With r²SCAN, we obtain for Gd3Sc2S7 (space group C2/m) a share of S p in the states at the Fermi level of 8 %. With r²SCAN, we obtain for Cs2Cu3S4 (space group Fmmm) a share of S p in the states at the Fermi level of 59 %. With r²SCAN, we obtain for Na2Co3S6 (space group P-31m) a share of S p in the states at the Fermi level of 61 %.